Computed values

According to r2SCAN on HSE06 geometries, interstitial O (O_i) in monoclinic ZrO2 in P21/c (charge +1, spin 1/2, about C1 symmetry, nucleus: Zr with 8 O at 2.07 to 2.59 Å, 2.59 Å from the atom with the most spin) (remark: this charge is never the stable one; the isotropic part lacks core polarization; in a test radical the isotropic part was over 25% off the all-electron value) has a b(⁹¹Zr) (axial hf coupling, A∥ = a + 2b) of 0.10 MHz.
According to DD-PBE0 on HSE06 geometries, a vacancy on the Hf sublattice (V_Hf) in ordered Hf0.5Zr0.5O2 in Pc (polar orthorhombic phase, Hf and Zr in alternate (001) planes, charge -3, spin 1/2, about C1 symmetry, nucleus: Zr with 7 O at 2.03 to 2.31 Å, 4.14 Å from the atom with the most spin) (remark: this charge is never the stable one; the isotropic part lacks core polarization) has a b(⁹¹Zr) (axial hf coupling, A∥ = a + 2b) of -3.45 MHz.